Computed values

We ran DFT (PBEsol) on Fe$_{6}$Ge$_{4}$Li (R$\bar{3}$m, #166) (+1.5% (0001) biaxial strain, out-of-plane dimension fixed) and found that its largest atomic spin magnetic moment is 1.779 Bohr magnetons and its ⟨σ$_{∥}$⟩ (tension positive) is 4.817 GPa.

When AlO$_{6}$Sc$_{3}$ (R3, #146) (under uniaxial strain of -1.5% in the [0001] direction) is calculated with DFT (PBE) (remark: doubtful), the CBM effective mass is 2.82 mₑ.

We ran PBE+U on EuLi$_{2}$O$_{14}$Si$_{6}$ (C2, #5) and found that its largest atomic spin magnetic moment is 6.740 Bohr magnetons.

When MoRu (P4/mmm, #123) (cell parameters taken from NbRu) is calculated with DFT (PBE), the electronic DOS in a window of about ±0.2 eV centered on the Fermi energy is 1.683 states/eV per atom and the average Fermi velocity is 3.803 10⁵ m/s.

When rock-salt germanium(II) sulfide (Fm$\bar{3}$m, #225) is calculated with DFT-LDA (remark: doubtful: it includes the strain energy of another functional's geometry), the relative energy vs. the Pnma polymorph is 16.98 meV atom⁻¹.

We ran DFT (PBEsol) on HfGeSi4P8 (I-4) and found that its ρ$_{calc}$ is 4.008 g/cc, its avg. NN distance r$_{NN}$ is 2.286 Å, its a-axis length is 8.630 Å, its lattice constant c is 6.802 Å and its first-shell ⟨d⟩ at the P site is 2.318 Å.

When GdSc (Pm$\bar{3}$m, #221) (cell parameters taken from AgGd) is calculated with DFT (PBEsol), the computed VBM–CBM gap is 0.00 eV.

When O$_{8}$Ti$_{3}$V (C2/m, #12) is calculated with SevenNet-l3i5 (machine-learned potential), the arithmetic mean of the Voigt and Reuss shear moduli is 90.63 GPa and the aggregate Young's modulus Y (VRH) is 238.7 GPa.

We ran r2SCAN meta-GGA on Ge$_{2}$SiSn$_{3}$ (Cm, #8) and found that its computed VBM–CBM gap is 0.00 eV.

When ordered ZnS$_{0.5}$Se$_{0.5}$ (P$\bar{4}$m2, #115) is calculated with DFT (PBE), the computed smallest direct gap is 1.675 eV.

When ordered In$_{0.5}$Ga$_{0.25}$Al$_{0.25}$N (P3m1, #156) is calculated with SevenNet-0 (machine-learned potential), the enthalpy of formation is -0.37 eV atom⁻¹.

When Be$_{2}$CCaS (P3m1, #156) is calculated with SevenNet-l3i5 (machine-learned potential), the volume is 13.1 Å³ per atom.